Calculations on Bi<sub>2</sub>GeTe<sub>4</sub> (R-3m, no. 166) with rVV10 yield a theoretical width of the largest electronic gap close to E<sub>F</sub> of 0.495 eV and a theoretical energy gap between occupied and unoccupied states of 0.495 eV. Experiment gives it a band gap of 0.18 eV. With rVV10, we obtain for LiO<sub>4</sub>RbW (I-4, no. 82) a theoretical width of the largest electronic gap close to E<sub>F</sub> of 4.566 eV and a theoretical energy gap between occupied and unoccupied states of 4.566 eV. With HSE, we obtain for Cr on the Ge site in stannite copper cadmium germanium selenide (I-42m, no. 121) (1 in 5) a theoretical width of the largest electronic gap close to E<sub>F</sub> of 0.734 eV, a theoretical energy gap between occupied and unoccupied states of 0.734 eV, a total spin magnetic moment of the cell of 2 Bohr magnetons and a highest spin magnetic moment among all atomic sites of 2.858 Bohr magnetons. As measured, undoped Cu2CdGeSe4 (α, stannite type, I-42m) has a band gap of 1.2 eV. With HSE, we obtain for vanadium on the Zn site in chalcopyrite zinc tin diarsenide (I-42d, no. 122) (1 in 8) (remark: doubtful: the moment doesn't fit the electron count, so bands are partly filled on this k-mesh) a theoretical width of the largest electronic gap close to E<sub>F</sub> of 0.478 eV, a theoretical energy gap between occupied and unoccupied states of 0.000 eV, a total spin magnetic moment of the cell of 2.75 Bohr magnetons and a highest spin magnetic moment among all atomic sites of 2.395 Bohr magnetons. Experiment gives undoped ZnSnAs2 (I-42d) a band gap of 0.7 eV.